Simulation summary

mBEEF run on tetragonal MgSc4Al5 (P4/mmm) finished: DOS near EF (about ±0.2 eV) = 0.480 states/eV per atom
DFT-PBEsol run on cubic Ba2MnNbO6 (Fm-3m) (remark: not the ground state) finished: DOS near EF (about ±0.2 eV) = 0.230 states/eV per atom, spin polarization ratio near the Fermi energy = 57.69 %, largest local magnetic moment (spin contribution) = 3.519 Bohr magnetons
DFT-PBEsol run on ScTiZr6 (P-6m2) finished: DOS near EF (about ±0.2 eV) = 0.812 states/eV per atom
DFT-PBEsol run on tetragonal Co5Ga4Al (P4/mmm), -0.75% [110] uniaxial strain (remark: doubtful: the average over energy may be far from the value at the Fermi level itself, and can even change the other way) finished: DOS near EF (about ±0.2 eV) = 0.623 states/eV per atom
vdW-DF-C09 run on Sr2Ir4CuSb3 (P-4m2) finished: DOS near EF (about ±0.2 eV) = 0.554 states/eV per atom
DFT-PBEsol run on hexagonal Mo2GaC (P-6m2), shear strain of +0.75% between the [1-100] and [11-20] directions (remark: doubtful: the average over energy may be far from the value at the Fermi level itself, and can even change the other way) finished: DOS near EF (about ±0.2 eV) = 0.561 states/eV per atom
DFT-PBEsol run on Sc6CSb (R-3) finished: DOS near EF (about ±0.2 eV) = 1.185 states/eV per atom
DFT (LDA) run on trigonal YbAg2P2 (P-3m1), lattice parameters set to YbZn2P2 values finished: DOS near EF (about ±0.2 eV) = 0.709 states/eV per atom
SOGGA11 run on CeRhIn (P-62m) finished: DOS near EF (about ±0.2 eV) = 1.485 states/eV per atom
HSE12s run on tetragonal Ir4Cu3Al (I4/mmm) finished: DOS near EF (about ±0.2 eV) = 0.668 states/eV per atom
DFT-PBEsol run on rock-salt titanium(IV) carbide, +1% axial strain along [110] at fixed cross-section finished: DOS near EF (about ±0.2 eV) = 0.151 states/eV per atom, average electron speed at the Fermi level = 5.515 10⁵ m/s, E_strained − E_unstrained = 1.473 meV atom⁻¹, uniaxial stress σ (positive in tension) = 4.902 GPa
DFT-HSE06 run on monoclinic GeWSSe3 (Pm) finished: DOS near EF (about ±0.2 eV) = 0.178 states/eV per atom
DFT-PBEsol run on orthorhombic RuCo4Ag3 (Pmmm), lattice parameters set to RuCo4Ni3 values finished: DOS near EF (about ±0.2 eV) = 1.235 states/eV per atom, spin polarization ratio near the Fermi energy = -25.34 %, largest local magnetic moment (spin contribution) = 1.321 Bohr magnetons
DFT-PBEsol run on monoclinic Mg4AuCu2Al (C2/m) finished: DOS near EF (about ±0.2 eV) = 0.286 states/eV per atom, VRH shear modulus G = 24.00 GPa, Hill-averaged Young's modulus = 64.81 GPa, VRH Poisson's ratio = 0.350, longitudinal wave speed cL in a polycrystal = 4.307 km/s, polycrystalline shear wave velocity = 2.069 km/s
DFT (LDA) run on Ti2InN MAX phase, under biaxial strain of +1.5% in the (0001) plane finished: DOS near EF (about ±0.2 eV) = 0.626 states/eV per atom
SG4 run on cubic NbPtCu4 (F-43m) finished: DOS near EF (about ±0.2 eV) = 0.594 states/eV per atom
SCAN run on Sn2TiS3Te3 (P3m1) (remark: doubtful) finished: DOS near EF (about ±0.2 eV) = 0.325 states/eV per atom
PBEsol+SOC run on orthorhombic VRuCoPd (Pmmm) finished: DOS near EF (about ±0.2 eV) = 0.883 states/eV per atom
SCAN run on rhombohedral Ti2ZnN (R-3m) finished: DOS near EF (about ±0.2 eV) = 0.601 states/eV per atom, average electron speed at the Fermi level = 3.104 10⁵ m/s
TASK run on monoclinic Lu3ScGe4 (Cm) finished: DOS near EF (about ±0.2 eV) = 0.371 states/eV per atom
DFT-r2SCAN run on L12 Ni3Ge (Pm-3m) finished: DOS near EF (about ±0.2 eV) = 0.583 states/eV per atom, average electron speed at the Fermi level = 1.522 10⁵ m/s, VRH shear modulus G = 98.35 GPa, Hill-averaged Young's modulus = 256.1 GPa, elastic stiffness c11 = 311.9 GPa, elastic stiffness c12 = 166.9 GPa [measured: C11 = 263 GPa (L12), C12 = 143 GPa (L12)]
DFT-PBEsol run on orthorhombic Y2RuNiGe4 (Amm2) finished: DOS near EF (about ±0.2 eV) = 0.522 states/eV per atom, VRH shear modulus G = 30.48 GPa, Hill-averaged Young's modulus = 83.85 GPa, VRH Poisson's ratio = 0.376, longitudinal wave speed cL in a polycrystal = 4.604 km/s, polycrystalline shear wave velocity = 2.055 km/s
BEEF-vdW run on orthorhombic Cu2Au3Sb (Cmmm) finished: DOS near EF (about ±0.2 eV) = 0.319 states/eV per atom
DFT-PBEsol run on trigonal Mg3Pd4Cd2 (P-3m1) finished: DOS near EF (about ±0.2 eV) = 0.343 states/eV per atom, elastic stiffness c11 = 176.2 GPa, elastic stiffness c12 = 86.38 GPa, elastic stiffness c13 = 62.46 GPa, elastic stiffness c33 = 171.2 GPa, elastic stiffness c44 = 18.54 GPa